Calculated properties

MnFe3O5 (Cmcm)
functional: r²SCAN+U+rVV10
remark: the magnetic order is undecided
largest atomic magnetic moment: 4.14 μ_B
volume magnetization μ0M: 0.00 T
lowest energy among non-FM spin configurations, referenced to FM: -115 meV per magnetic atom

TiGe2 (Cmcm)
functional: r²SCAN
enthalpy of formation: -0.40 eV per atom

GeSeS (P21/c), Cl on S's site
functional: the study of a defect in HSE06 (with r²SCAN+rVV10's lattice and size correction)
donor ionisation energy EC − ED calculated with HSE06: 0.93 eV
defect acceptor charge transition level (CTL) relative to EV from the HSE06 hybrid functional: 2.01 eV
HSE06 trap depth of the deepest defect level, relative to the nearest band edge: 0.93 eV

Cu2InBS4 (I-4)
functional: r²SCAN
crystal density: 4.54 g/cm³
ΔE vs. competing phases: 27 meV per atom
atomisation energy per atom: 4.03 eV per atom

Ti3AlN (P4/mbm)
functional: r²SCAN
magnetic moment: 0.00 μB/atom

MgCd2S3 (Cmc2_1)
functional: HSE06 with spin-orbit coupling where it matters, at 300 K
density of states effective mass of holes calculated with the HSE06 hybrid functional: 1.80 m_0

Ti3Al5 (Cmmm)
functional: r²SCAN
remark: the magnetic order is undecided
magnetic moment: 0.10 μB/atom

Sr3P3N7 (P2/c), V_N^0 defect
functional: r²SCAN
vacancy-induced change in total magnetic moment: 1 μ_B

Ti4PbC3 (P6_3/mmc), (0001) surface
functional: r²SCAN+rVV10
surface formation energy: 1.59 J m⁻²

CuSiPSe (R3m), (11-20) surface
functional: RPBE
surface formation energy: 0.21 J m⁻²

Pr3BiO6 (Ia-3)
functional: HSE
remark: 4f levels left out
computed bandgap energy: 3.52 eV

Ba4Mn3TiO12 (R-3m)
functional: r²SCAN
K0: 138 GPa

SrCaMgSi2O7 (P2_1)
functional: r²SCAN
enthalpy of formation: -3.23 eV per atom

TiTa3 (Fm-3m)
functional: r²SCAN
G: 43 GPa
Young's modulus: 118 GPa

ThPb3 (Pm-3m), (111) surface
functional: r²SCAN
remark: on (111), N next to Th, H to Pb and Th
r²SCAN barrier height ΔE‡ for dissociating adsorbed NH3: 1.28 eV
r2SCAN activation energy for NH3 dissociation from the gas phase: 0.20 eV
energy of the NH3 dissociation transition state with the r2SCAN functional: 0.201 eV

h-BaTiO3
functional: r²SCAN
G: 85 GPa
Young's modulus: 216 GPa
experiment: BaTiO3 (P4mm): Young's modulus = 110 GPa (ceramic, poled); BaTiO3 (tetragonal, P4mm): shear modulus = 67 GPa (polycrystal, 293 K, isotropic average from single-crystal data)